Calculated properties

compound & space group & functional & remark & result \\
\hline
half-Heusler IrZrSb & - & DFT-LDA & - & formation energy per atom -0.98 eV/atom \\
ordered Hg$_{0.5}$Zn$_{0.5}$Se & P3m1 & HSE06 hybrid DFT & - & atomic volume 26.3 Å³ per atom \\
Pd$_{5}$FeRu$_{2}$ & I4/mmm & HSEsol & not the ground state; doubtful & atomic volume 14.2 Å³ per atom \\
AlCs$_{2}$F$_{5}$ & P4/mmm & GGA-PBEsol & - & calculated band gap E$_{g}$ 6.03 eV \\